{"formula": "decomposition of adsorbed IrCl(CO)3 to adsorbed IrCl(CO)2 and CO over the iridium (111) surface with 5.8 preadsorbed CO per square nanometer", "case": "supercell area of 1.03 nm²", "xc": "RPBE//rev-vdW-DF2", "remark": "the layer rearranges into a higher form than its reference, and a lower one may exist", "activation energy from the adsorbed reactant [eV]": 0.37, "apparent activation barrier, referenced to the gas-phase reactant [eV]": 0.45, "change in transition-state energy from the clean surface, with both energies relative to the gas [eV]": 1.99}
{"formula": "the reaction H2O2* → OOH* + H* on Rh(111) precovered with 2.5 Me-amd per nm²", "case": "1.57 nm² cell, Me-amd: N,N'-dimethylacetamidinate", "xc": "RPBE//rev-vdW-DF2", "remark": "a reactant or product has no intact minimum", "activation energy from the adsorbed reactant [eV]": 0.76}
{"formula": "CH3OH* → CH2OH* + H* on Mo(110) precovered with 5.3 Cl/nm²", "case": "supercell area of 1.12 nm²", "xc": "optB88-vdW//rev-vdW-DF2", "remark": "the same calculation in rev-vdW-DF2 missed its lab check on clean surfaces' barriers; the barrier may be too high, as the path starts above the reactants' lowest state", "activation energy from the adsorbed reactant [eV]": 1.08, "change in transition-state energy from the clean surface, with both energies relative to the gas [eV]": 0.41}
{"formula": "reaction chd* → cyclo[CH2CHCHCHCHCH]* + H* on Ru(0001) precovered with 1.3 dmpd per nm²", "case": "1.59 nm² cell, chd: 1,3-cyclohexadiene, dmpd: 2,4-dimethylpentadienyl", "xc": "optB88-vdW//rev-vdW-DF2", "remark": "the same calculation in rev-vdW-DF2 missed its lab check on clean surfaces' barriers", "activation energy from the adsorbed reactant [eV]": 0.20}